DFT results

1. rhombohedral BaSrAuGa in R3m, with the lattice vectors of BaSrIrGa: PBEsol ab-plane electron-phonon resistivity at 300 K 108.3 μΩ·cm, 300 K lattice-scattering resistivity along c 144.4 μΩ·cm, λ_ep 0.542, mean free path of electrons at 300 K 2.585 nm
2. tetragonal MgZn4Se5 in I-4m2, biaxially strained by -1.5% in the (001) plane: PBEsol strain energy 2.390 meV/atom, average in-plane stress (tensile positive) -1.124 GPa
3. rhombohedral Mg2HgZn2Te5 in R3m, external pressure of 1 GPa: LDA calculated minimum direct band gap 0.791 eV
4. wolframite-type scandium niobate: r2SCAN Sc–neighbour distance averaged over the 6 closest atoms 2.125 Å
5. trigonal Sc2In3Ga3N8 in P3m1: PBEsol B_0 153 GPa
6. rhombohedral Cu3NbSe3Te in R3m: PET-OMAD-S+D3(BJ) (machine-learned potential) (remark: without LO-TO splitting) highest Γ-point phonon frequency 308 1/cm
7. orthorhombic B2NP in Pmn21: PBEsol B_0 228 GPa
8. monoclinic Ga3AlN2Sb2 in Cm: LDA (remark: doubtful) D(E) averaged from about 0.2 eV below to about 0.2 eV above E_F 0.175 states/eV per atom
9. YZn2Ge in Amm2: r2SCAN+SOC heat of formation -0.45 eV atom⁻¹
10. tetragonal YHfAu4 in P4/mmm: PBEsol (remark: without LO-TO splitting) highest Γ-point phonon frequency 185 1/cm
11. monoclinic Ba6SeSTe4 in C2/m: PBEsol softest optical mode frequency at q = 0 (negative if unstable) 45.09 1/cm, mean high-frequency relative permittivity 6.018, mean long-wavelength refractive index 2.453
12. orthorhombic BaSrCu2Cr2As4 in C222: PBEsol atomic volume 20.2 Å^3/atom
13. cubic Nb6PdAu in Pm-3: r2SCAN heat of formation -0.15 eV atom⁻¹
14. hexagonal LaGaSi in P-6m2: LDA atomic volume 21.4 Å^3/atom
15. VRu3 in Pm-3m: optB88-vdW atomic volume 13.7 Å^3/atom
16. tetragonal SbNbO4 in I41/a: PBEsol highest Gamma-point phonon wavenumber of the calculated cell 747.7 1/cm
17. hexagonal SrLiAs in P-6m2: r2SCAN heat of formation -1.13 eV atom⁻¹
18. rhombohedral SrHfF6 in R-3m, with the lattice vectors of SrTiF6: r2SCAN+rVV10 calculated minimum direct band gap 7.857 eV
19. Pb5GeTe6 in C2/m: LDA (remark: doubtful: it includes the strain energy of another functional's geometry) heat of formation -0.27 eV atom⁻¹
20. orthorhombic phosphorus in Amm2, biaxially strained by -2% in the (001) plane: r2SCAN+D3(BJ) cell parameter a 3.176 Å, unit-cell edge length b 9.740 Å, c-axis lattice parameter 7.968 Å, mass density 2.504 g/cm3, nearest-neighbor distance averaged over all atoms 2.152 Å, smallest first-neighbour distance of phosphorus 2.118 Å [expt.: unstrained P (α white, I-43m): density = 1.83 g/cm³ (293 K)]
21. tetragonal bismuth oxyselenide in I4/mmm, sheared by +1.2% between the [100] and [001] axes: PBEsol (remark: without LO-TO splitting) highest Γ-point phonon frequency 433 1/cm
22. trigonal LaAu2ZnSi2 in P-3m1: HSE06 calculated band gap E_g 0.00 eV
23. CaZnSe2 in R-3m: HSE06 (remark: without LO-TO splitting) highest Γ-point phonon frequency 225 1/cm
24. tetragonal Mn4Pd3Fe in P4/mmm: r2SCAN mass density 8.463 g/cm3, nearest-neighbor distance averaged over all atoms 2.655 Å, cell parameter a 3.013 Å, c-axis lattice parameter 12.86 Å, average distance from the Fe site to its 8 nearest neighbors 2.622 Å
25. stannite silver zinc tin sulfide: LDA (remark: doubtful: it includes the strain energy of another functional's geometry) heat of formation -0.43 eV atom⁻¹
26. hexagonal CsSrCO3F in P-6m2: r2SCAN+D3(BJ)-ATM (remark: without LO-TO splitting) highest Γ-point phonon frequency 1449 1/cm
27. rhombohedral Mg2CdSnS4 in R3m: r2SCAN m_h* (harmonic average over directions) 0.743 m_e
28. monoclinic ZrMoTi2Si4 in Pm: PET-OMAD-S (machine-learned potential) B_0 157 GPa
29. hexagonal TiTaAl in P63/mmc: r2SCAN ρ × λ parallel to the c axis 19.16 10⁻¹⁶ Ω m²
30. chalcopyrite lithium indium sulfide: r2SCAN electron band mass 0.32 m_e
31. SrSnO3 in Imma, +1.5% shear strain between [010] and [100]: rigid-ion Morse (force field) strain energy 0.781 meV/atom, shear stress 1.270 GPa
32. trigonal CaVZnF6 in P312: HSE06 cell parameter a 5.350 Å, c-axis lattice parameter 4.883 Å, mass density 3.709 g/cm3, nearest-neighbor distance averaged over all atoms 2.076 Å, smallest first-neighbour distance of calcium 2.294 Å, largest Ca–ligand distance in the first coordination shell 2.294 Å